Computed values

At the r2SCAN+rVV10 with HSE06 band edges level, a TbZn (110) (Pm$\bar{3}$m) contact on La$_2$Zr$_2$O$_7$ (110) (Fd$\bar{3}$m) (remark: this method failed a lab check: a barrier's change between two metals on one substrate; 4f levels left out) shows a barrier height Φ$_{Bn}$ of 1.16 eV and a barrier height Φ$_{Bp}$ of 4.39 eV. According to r2SCAN with HSE06 band edges, RuSb in contact with β-Ga$_2$O$_3$ (001) (remark: this method failed its lab check) has a barrier height Φ$_{Bn}$ of 0.89 eV and a barrier height Φ$_{Bp}$ of 3.29 eV. At the r2SCAN with HSE06 band edges level, Ti2N on AlGaN2(0001) (remark: this method failed its lab check) shows a barrier height Φ$_{Bn}$ of 1.17 eV and a barrier height Φ$_{Bp}$ of 3.02 eV. According to r2SCAN with HSE06 band edges, ScAg$_4$ in contact with Ge (001) (remark: this method failed its lab check) has a barrier height Φ$_{Bn}$ of 0.31 eV and a barrier height Φ$_{Bp}$ of 0.35 eV. According to r2SCAN with HSE06 band edges, VB$_2$ in contact with α-Ga$_2$O$_3$ (0001) (remark: this method failed its lab check) has a barrier height Φ$_{Bn}$ of 0.18 eV and a barrier height Φ$_{Bp}$ of 4.44 eV. According to HSE06, In in place of Si at the interface of Al(001) on Si(001) (1.69×10¹⁴ per cm²) (remark: another sort of site lies lower; a lone dopant may differ; an idealized interface; the same calculation in r2SCAN failed its lab check) has a barrier height for electrons (Φ$_B$,n) of 0.85 eV and a SBH for holes of 0.30 eV. According to r2SCAN with HSE06 band edges, NbRh in contact with O-terminated diamond (001) (remark: this method failed its lab check) has a barrier height Φ$_{Bn}$ of 3.18 eV and a barrier height Φ$_{Bp}$ of 2.12 eV. At the r2SCAN+rVV10 with HSE06 band edges level, a NbIr (101) (P4/mmm) contact on CaMgC$_2$O$_6$ (10$\bar{1}$1) (R$\bar{3}$) (remark: this method failed a lab check: a barrier's change between two metals on one substrate) shows a barrier height Φ$_{Bn}$ of 2.60 eV and a barrier height Φ$_{Bp}$ of 4.60 eV. According to r2SCAN with hybrid band edges, Y$_{0.9}$Al$_{0.1}$O$_{1.5}$ on an InGaAs$_2$ substrate (remark: a learned potential made the glass; this method failed its lab check) has an electron tunneling barrier of 2.742 eV and a hole tunneling barrier of 2.581 eV. At the r2SCAN+rVV10 with HSE06 band edges level, P63/mmc Nb4AlC3(0001) on P63/m Ba4Ta2O9(0001) (remark: this method failed a lab check: a barrier's change between two metals on one substrate) shows a barrier height Φ$_{Bn}$ of 4.65 eV and a barrier height Φ$_{Bp}$ of 0.95 eV. At the r2SCAN+rVV10 with HSE06 band edges level, a Mo$_5$Ge$_3$ (100) (I4/mcm) contact on Ba$_4$As$_2$O (001) (I4/mmm) (remark: this method failed a lab check: a barrier's change between two metals on one substrate) shows a barrier height Φ$_{Bn}$ of 0.89 eV and a barrier height Φ$_{Bp}$ of 0.24 eV. According to r2SCAN with HSE06 band edges, Al in contact with GaP (110) (remark: this method failed a lab check: a barrier's change between two contacts on one III–V crystal; this method failed a lab check: a barrier's change between two nitrides or other such compounds on Si or Ge) has a barrier height Φ$_{Bn}$ of 1.31 eV and a barrier height Φ$_{Bp}$ of 0.92 eV. In experiments on Al on GaP, the Schottky barrier for electrons is 1.05 eV (300 K) and the Schottky barrier for holes is 1.15 eV ((-1-1-1) face, 300 K, p-type, chemically etched surface). According to r2SCAN with hybrid band edges, Mg$_{0.8}$Sc$_{0.2}$O$_{1.1}$ on a Si substrate (remark: a learned potential made the glass; this method failed its lab check) has an electron tunneling barrier of 1.585 eV and a hole tunneling barrier of 3.127 eV. According to r2SCAN with HSE06 band edges, WP$_2$ in contact with c-BN (001) (remark: this method failed its lab check) has a barrier height Φ$_{Bn}$ of 3.62 eV and a barrier height Φ$_{Bp}$ of 2.16 eV. At the r2SCAN with HSE06 band edges level, PdBi$_2$ in contact with GaN (0001) (remark: this method failed its lab check) shows a barrier height Φ$_{Bn}$ of 0.52 eV and a barrier height Φ$_{Bp}$ of 2.64 eV. According to r2SCAN with HSE06 band edges, TiB in contact with BP (110) (remark: this method failed its lab check) has a barrier height Φ$_{Bn}$ of 1.34 eV and a barrier height Φ$_{Bp}$ of 0.60 eV.